DFT results

amorphous SiO2 with 1.4 free OH per nm², ligand transfer O* + Hhfac → O-H* + hfac*, which hands hfac to a top Si atom (originally bonded to 4 O), 1.45 nm² cell | ωB97M-V//r2SCAN+rVV10 (remark: not checked against measurements; another Si also takes a fifth neighbour, which the equation doesn't show; one patch of a glass that a learned potential made; the site is in a strained three-membered ring; the surface is metastable, as it has a lower form) | reaction energy for the most stable surface form found, from separated reactants to product: -1.64 eV
amorphous HfSiO4 network, reaction Si-O + H2S → Si-SH + H-O of one molecule with one Si-O bond, at one 1.63 Å bond picked for a low transition state, with the attacked Si bonded to 4 O, and the leaving O to 1 Si and 1 Hf at an angle of 121° to the bond | r2SCAN on r2SCAN+rVV10 geometries (remark: the same calculation in r2SCAN+rVV10 missed its lab check on reaction energies; a learned potential made the glass; other bonds change too; the search is unsure in glasses with a metal) | energy of the product minus that of the free molecule plus the empty glass: 0.63 eV
clean hexagonal La2O3(0001), etch step Cl2(g) → Cl (on 1 La) + Cl (on 2 La and 1 O) (Cl2 breaking its Cl-Cl bond), 1.20 nm² cell | HSE06-D3(BJ)//r2SCAN+rVV10 | computed thin-slab energy gap before the reaction step, taking surface states into account: 5.38 eV | slab HOMO energy vs. vacuum before the reaction step: -6.45 eV | LUMO level of the slab before the etch step (E_vac = 0): -1.07 eV
monoclinic (P21/c) ZrO2 with N on 1.56% of the anion sites and Cl on 1.56% of the anion sites, stress-free, Zr32O62NCl cell | DFT (LDA) (remark: not checked against measurements) | shortest pseudocubic lattice parameter: 5.098 Å | pseudocubic lattice parameter b_pc, with a_pc ≤ b_pc ≤ c_pc: 5.207 Å | longest pseudocubic lattice constant: 5.227 Å